Computed values

1. TiMoCo₂ in No. 65: GGA-PBEsol electronic density of states near the Fermi level (within about 0.2 eV) 1.041 states/eV per atom, mean Fermi velocity ⟨v_F⟩ 3.398 10⁵ m/s
2. Sn₂PbSi₅ in No. 35, (001) biaxial strain, ε = -1%: DFT-LDA electronic density of states near the Fermi level (within about 0.2 eV) 0.073 states/eV per atom
3. VNbS₄, sheet, in-plane strain: +4%, biaxial: GGA-PBEsol electronic density of states near the Fermi level (within about 0.2 eV) 0.649 states/eV per atom, spin polarization near the Fermi level -38.62 %, max. atomic spin moment m_s 0.727 μ_B
4. rock-salt InSb in Fm-3m: GGA-PBEsol electronic density of states near the Fermi level (within about 0.2 eV) 0.613 states/eV per atom, G_H 14.27 GPa, Young's modulus (Voigt–Reuss–Hill average) 39.58 GPa, elastic constant C11 124.2 GPa, elastic constant C12 25.15 GPa, elastic constant C44 4.00 GPa; vs experiment: InSb (F-43m): shear modulus 23 GPa (isotropic average); InSb (zincblende, F-43m): Young's modulus 61.9 GPa (isotropic polycrystal average)